Computed values

Within rev-vdW-DF2, the band of the bend of CH bonded to two C and Ru (mixed with the C-C stretch of CH bonded to two C and Ru; the 2nd highest in wavenumber of 3 such; 3 modes per cell) at the reacting site before the step O-Ru(EtCp)* + N2H4 → O-Ru(NHNH2)* + EtCpH (earlier: Ru(EtCp)(dmpd) binds at O-H and loses dmpd as Hdmpd; dmpd = 2,4-dimethylpentadienyl) on α-cristobalite SiO2(101) with a single-silanol density of 4.9 nm⁻² (in-plane cell area of 1.6 nm²) (remark: such values missed their lab check in r2SCAN+rVV10) is found to have an intensity-weighted harmonic frequency ΣI_iω_i/ΣI_i of 996 cm⁻¹.